At the DFT-r2SCAN level, HfFe₄Zn (F4̄3m, no. 216) shows a states at the Fermi level per eV per atom of its element (Hf 5d) of 1.09, a states at the Fermi level per eV per atom of its element (Fe 3d) of 1.31 and a states at the Fermi level per eV per atom of its element (Zn 3d) of 0.045.
According to DFT-r2SCAN, MnRhZn6 (P-6m2) has a magnetic moment of 0.45 μB/atom.
According to DFT-r2SCAN, Sc₂MgAu₆ (C2/m, no. 12) has a reflectance (450 nm) of 44 %, a reflectance (550 nm) of 48 %, a reflectance (633 nm) of 49 % and a reflectance (650 nm) of 49 %.
At the r2SCAN+rVV10 level, ordered MgTe₀.₇₅Se₀.₂₅ (P4̄m2, no. 115) shows a mean Bader charge (Mg) of 1.62 e, a mean Bader charge (Te) of -1.60 e and a mean Bader charge (Se) of -1.66 e.
At the DFT-r2SCAN level, TaRu₃ (R3̄m, no. 166) shows a volume of 14.5 Å³/atom.
According to DFT-r2SCAN, Hf₄FeBi₂ (I4/mcm, no. 140) has a magnetisation of 0.10 T and a spin polarisation at Fermi level of -11 %.
At the r2SCAN+rVV10 level, TlSrBr₂Cl (Cmcm, no. 63) shows a field gradient Vzz (Tl) of -0.60 ×10²¹ V/m², a field gradient's asymmetry (Tl) of 0.09, a field gradient Vzz (Sr) of -2.36 ×10²¹ V/m², a field gradient's asymmetry (Sr) of 0.99, a quadrupole coupling size (Sr) of 17.4 MHz and a highest NQR line (Sr) of 2.66 MHz.
At the DFT-r2SCAN level, Ag₄HgSi₂S₇ (Cc, no. 9) shows an elastic constant (C11) of 82.5 GPa, an elastic constant (C12) of 41.1 GPa, an elastic constant (C13) of 48.6 GPa, an elastic constant (C22) of 66.1 GPa, an elastic constant (C23) of 41.0 GPa and an elastic constant (C33) of 78.4 GPa.
According to DFT-r2SCAN, BaPd₂Zn₉ (I4₁/amd, no. 141) has a states at the Fermi level of 0.52 per eV per atom.
According to DFT-r2SCAN, K₂TlCdCl₅ (Immm, no. 71) has a r2SCAN gap without the coupling of 4.42 eV.
According to DFT-r2SCAN, Hf₂PN (P6₃/mmc, no. 194) has a states at the Fermi level per eV per atom of its element (Hf 5d) of 0.20, a states at the Fermi level per eV per atom of its element (P 3p) of 0.025 and a states at the Fermi level per eV per atom of its element (N 2p) of 0.027.
At the DFT-r2SCAN level, CaPdAu₂ (R3̄m, no. 166) shows an electrons per atom (filled shells, Pd 4d) of 9.6, a band centre from the Fermi level (filled shells, Pd 4d) of -2.52 eV, an electrons per atom (filled shells, Au 5d) of 9.7 and a band centre from the Fermi level (filled shells, Au 5d) of -4.85 eV.